Simulation summary

| Formula | Space group | Functional | Atomic volume [Å^3/atom] |
|---|---|---|---|
| ReRu3Co2 | Amm2 | SevenNet-l3i5 (machine-learned potential) | 13.3 |